| Crystal | Symmetry | Functional | Remark | Energy of mixing from Al2Te3 and Ga2Te3 in the Imm2 structure [meV/atom] |
|---|---|---|---|---|
| Al3GaTe6 | P1 | TPSSh | doubtful: it includes the strain energy of another functional's geometry | 0.372 |